DFT results

transition-state theory on optB88-vdW//r2SCAN+rVV10 gives HfCl4 adsorbed on a full inhibitor layer of CF3C2H4SH (bound by CF3C2H4SH → C3H4SF3* + ½ H2; 6.1 per nm²) on bare Cu(111) (1.48 nm² cell) (remark: not checked against measurements; with estimated vibrations) a log10 k_des (k_des in s⁻¹) for desorption of the intact molecule at 150 °C of 12.0 and a log10 k_des (k_des in s⁻¹) for desorption of the intact molecule at 250 °C of 12.9.
transition-state theory on r2SCAN+rVV10 predicts that (cyclopentadienyl)tris(dimethylamido)hafnium adsorbed on Si(100)-(2×1):Cl with one Cl per dimer atom (1.18 nm² surface unit cell) (remark: not checked against measurements; an electron probably moves on adsorption) has a log10 k_des (k_des in s⁻¹) for desorption of the intact molecule at 150 °C of 12.7.
transition-state theory on r2SCAN+rVV10 predicts that Si2Cl6 adsorbed on a full inhibitor layer of aniline (bound by aniline → C6H6N* + ½ H2; 4.5 per nm²), less one molecule per cell, on bare TiN(100) (1.78 nm² cell) (remark: not checked against measurements; it binds more strongly between the inhibitors; rates may be too high at low temperature; with estimated vibrations) has a log10 k_des (k_des in s⁻¹) for desorption of the intact molecule at 250 °C of 13.0.
transition-state theory on optB88-vdW//r2SCAN+rVV10 gives H2 adsorbed on amorphous Si3N4 with 4.3 NH2 and 4.3 NH per nm², carrying the product of N-H* + Ru(acac)2(CO)2 → N-Ru(acac)(CO)2* + Hacac (2.33 nm² surface unit cell) (remark: not checked against measurements; one patch of a glass that a learned potential made; the precursor's own reaction is doubtful; the slab has a lower form) a log10 k_des (k_des in s⁻¹) for desorption of the intact molecule at 150 °C of 12.6.
transition-state theory on ωB97M-V//r2SCAN+rVV10 gives HfCl4 adsorbed on a full inhibitor layer of benzoic acid (bound by PhCOOH + OH* → C7H5O2* + H2O; 5.0 per nm²) on amorphous HfO2 surface bearing 6.7 OH groups per nm² (1.19 nm² surface unit cell) (remark: not checked against measurements; one patch of a glass that a learned potential made; with estimated vibrations) a log10 k_des (k_des in s⁻¹) for desorption of the intact molecule at 150 °C of 11.9 and a log10 k_des (k_des in s⁻¹) for desorption of the intact molecule at 250 °C of 12.8.
transition-state theory on rev-vdW-DF2//r2SCAN+rVV10 predicts that tricarbonyl(trimethylenemethane)ruthenium adsorbed on a full inhibitor layer of (tert-butyl)(dimethylamino)dimethylsilane (bound by SiMe2(tBu)(NMe2) → SiC8H20N* + ½ H2; 1.9 per nm²) on clean Ru(0001) surface (1.57 nm² surface unit cell) (remark: not checked against measurements; it binds more strongly between the inhibitors; with estimated vibrations) has a log10 k_des (k_des in s⁻¹) for desorption of the intact molecule at 150 °C of 12.5.
transition-state theory on optB88-vdW//r2SCAN+rVV10 gives tricarbonyl(trimethylenemethane)ruthenium adsorbed on a full inhibitor layer of butylphosphonic acid (bound by BuPO3H2 + OH* → PC4H10O3* + H2O; 3.4 per nm²) on amorphous MoO3 with 4.1 OH per nm² (a model of molybdenum's native oxide) (1.46 nm² cell) (remark: not checked against measurements; one patch of a glass that a learned potential made; with estimated vibrations) a log10 k_des (k_des in s⁻¹) for desorption of the intact molecule at 150 °C of 10.4, a log10 k_des (k_des in s⁻¹) for desorption of the intact molecule at 250 °C of 11.8 and a log10 k_des (k_des in s⁻¹) for desorption of the intact molecule at 350 °C of 12.7.
transition-state theory on HSE06-D3(BJ)//r2SCAN+rVV10 predicts that H2 adsorbed on a full inhibitor layer of (dimethylamino)dimethyl(octyl)silane (bound by SiMe2(nOct)(NMe2) + H* → SiC10H23* + C2H7N; 0.7 per nm²) on methylated amorphous SiO2 (a model of SiOCH), with 2.8 Si-CH3 and 1.4 OH per nm² (1.45 nm² cell) (remark: r2SCAN+rVV10 missed its lab check on layers' densities and losses; one patch of a glass that a learned potential made; the slab may have a lower form) has a log10 k_des (k_des in s⁻¹) for desorption of the intact molecule at 150 °C of 12.8, a log10 k_des (k_des in s⁻¹) for desorption of the intact molecule at 250 °C of 12.8, a log10 k_des (k_des in s⁻¹) for desorption of the intact molecule at 350 °C of 12.8 and a log10 k_des (k_des in s⁻¹) for desorption of the intact molecule at 450 °C of 12.8.